Simulation summary

r2SCAN+U gives O12 V2 Y5 (P-1) a volume per atom of 13 Å^3/atom. r2SCAN+U gives KTl3Cu4O4 (Cm) a volume per atom of 19 Å^3/atom. r2SCAN+U gives Cu4 Ge1 O4 (I-4m2) a volume per atom of 14 Å^3/atom. r²SCAN gives Cu1 O2 Pd1 (Pmmm) a volume per atom of 12 Å^3/atom. HSE06 gives Bi1 Sc5 Te10 Tl2 (C2/m) a volume per atom of 33 Å^3/atom. r²SCAN gives Ga1 Lu2 Si1 (Amm2) a volume per atom of 21 Å^3/atom. r2SCAN+rVV10 predicts that Cl2 Cs4 Se1 (Cmmm) has a volume per atom of 48 Å^3/atom. r2SCAN+rVV10 gives Cd1 In5 S8 (F-43m) a volume per atom of 23 Å^3/atom. r²SCAN predicts that Ca1 In2 Ti3 (P4/mmm) has a volume per atom of 21 Å^3/atom. r²SCAN predicts that Sc7Ni2Ga (Cmc21) has a volume per atom of 21 Å^3/atom. r²SCAN gives GdBiFe2O6 (P21/m) a volume per atom of 12 Å^3/atom. r²SCAN gives Hf1 Mo1 Nb3 V7 (R3m) a volume per atom of 16 Å^3/atom. PBEsol predicts that K14Cu30Au15 (P4/mmm) has a volume per atom of 19 Å^3/atom. r²SCAN predicts that B1 Sn1 Y3 (Pm-3m) (non-spin-polarized) has a volume per atom of 25 Å^3/atom. r²SCAN gives Ga3 Pd1 (P4_2/mnm) a volume per atom of 19 Å^3/atom. r2SCAN+U gives Co1 Li1 O4 Si1 (Imma) a volume per atom of 9 Å^3/atom.